Computed values

With one-shot HSE06 on r2SCAN+rVV10 orbitals and geometries, we obtain for an unsupported (100) nanosheet comprising 6 cationic layers of antipolar Pbca-ZrO2 (indexed on a 10.1 × 5.3 × 5.1 Å cell, with 1 × (O replaced by NH) on each face per 27 Å² cell) (remark: not checked against measurements; sensitive to the arrangement of H; the k-mesh can miss a band edge) an average bulk-based EA of the two surfaces of 2.12 eV.
Calculations on a freestanding Hf0.5Zr0.5O2 membrane with (110) faces and 6 cation layers, derived from the tetragonal P42/nmc polymorph (indexed on a 3.6 × 3.6 × 5.2 Å cell, Hf and Zr in alternate planes, with 2 HCl taken up on each face per 26 Å² cell) with r2SCAN+rVV10 (remark: not checked against measurements; it may have no barrier to the lower form; sensitive to the arrangement of H; only metastable; the k-mesh can miss a band edge) yield an average bulk-based EA of the two surfaces of 4.07 eV.